DFT results

crystal & system & theory & remark & result \\
\hline
diamond cubic Si & antimony–vacancy pair (VSi–SbSi), charge -2, spin 1/2, about D3d symmetry, nucleus: Sb with 6 Si at 2.82 to 2.83 Å, part of the defect, 2.82 Å from the atom with the most spin & DFT-HSE06 & probably depends on the cell's size; sensitive to the k-mesh; the isotropic part lacks core polarization & ¹²¹Sb Fermi contact hyperfine constant 5373 MHz; axial hyperfine parameter b of ¹²¹Sb (A∥ = A_iso + 2b) -7.88 MHz \\
Ga-Zn-O in the amorphous phase (Ga:Zn at. ratio 5:1) & H atom (neighbours Ga at 1.62 Å (which has 3 O), Ga at 1.67 Å (3 O); nearest O at 2.57 and 2.63 Å) at an O vacancy holding one H (charge +1; as H on metal; the missing O was bonded to 3 Ga; nearest metals Ga at 1.7 Å, Ga at 1.8 Å, Ga at 2.2 Å, Ga at 3.5 Å and Ga at 3.5 Å) & LAK on r2SCAN geometries & such values missed their lab check, which had only other elements; a learned potential made the glass & ²H quadrupolar coupling constant (C_Q) 0.110 MHz; quadrupolar asymmetry parameter ηQ 0.11 \\
HexSH adsorbed on β-Si3N4(0001) with 6.0 F and 6.0 NH per nm² & coverage 0.67 per nm², intact & r2SCAN+rVV10 & not checked against measurements & adsorption energy, defined as E(adsorbate/surface) − E(surface) − E(free adsorbate) -0.67 eV \\
a free-standing (100) film of 8 cation layers cut from tetragonal (P42/nmc) ZrO2 & indexed on a 3.6 × 3.6 × 5.2 Å cell, with 1 H2O taken up on each face per 37 Å² cell & r2SCAN+rVV10 & this method missed its lab check; it may have no barrier to the lower form; rough, as the bare film leaves this phase; only metastable & E_ads per H₂O on the clean slab (negative if exothermic) -1.497 eV \\